Simulation summary

crystal & space group & method & remark & ΔE$_f$ [eV per atom] \\
\hline
Bi$_2$SO$_6$ & Ccce & r²SCAN+D3(BJ)-ATM & - & -1.49 \\
HfTi$_2$Sb & P4/mmm & MS-PBEl & doubtful: it includes the strain energy of another functional's geometry & -0.36 \\
Ga$_2$B$_2$AsBi$_3$ & C2 & DFT (LDA) & - & 0.36 \\
Ba2PdH4 & I4/mmm & DFT-PBEsol & - & -0.55 \\
NbPt3 & P63/mmc & DFT (LDA) & doubtful: it includes the strain energy of another functional's geometry & -0.67 \\
ScYSeS & Pm & DFT-HSE06 & - & -1.99 \\
AgScSrS$_3$ & Cmcm & BLYP & - & -1.67 \\
ordered Mg$_2$Sn$_{0.5}$Si$_{0.5}$O$_4$ & P3m1 & DFT-r2SCAN & - & -2.64 \\
SbGaO$_2$S & P4mm & DFT-r2SCAN & - & -1.29 \\
Ba2Sr2AsSbBr2 & P2/m & DFT-r2SCAN & - & -1.83 \\
CsLuCdBr6 & P312 & MACE-MPA-0 (machine-learned potential) & - & -1.72 \\
NbLaBa$_2$O$_6$ & C2/m & AM05 & - & -3.20 \\
SnSi6C & P-42m & BLYP & - & 0.33 \\
ZnNa$_2$OTe & P4/mmm & DFT-r2SCAN & - & -1.12 \\
HfZr3Nb4N4 & I4mm & DFT-r2SCAN & - & -1.26 \\
PtMo$_2$Nb & P4/mmm & PBEsol+SOC & doubtful: it includes the strain energy of another functional's geometry & -0.16 \\
SnZnNa$_2$S$_4$ & I-42m & PBEsol+D3(BJ) & - & -0.95 \\
TaNiCuSi2 & I-4m2 & SevenNet-0 (machine-learned potential) & - & -0.35 \\
Hf2ZrS2Te4 & C2/m & rVV10 & - & -1.08 \\
SnIn$_2$Se$_5$ & P1 & DFT-HSE06 & - & -0.48 \\
Ba2Mg2P2O & I4/mmm & DFT-r2SCAN & - & -1.61 \\
Mo4SSe5Te2 & Pm & r²SCAN+SOC & doubtful: it includes the strain energy of another functional's geometry & -0.63 \\
InTl$_2$Co$_4$Mn & Pmmm & DFT-HSE06 & doubtful: the cell isn't fully relaxed & 0.12 \\
Al$_6$AuAg$_3$Sr$_2$ & P-6m2 & PET-OMAD-S (machine-learned potential) & - & -0.35 \\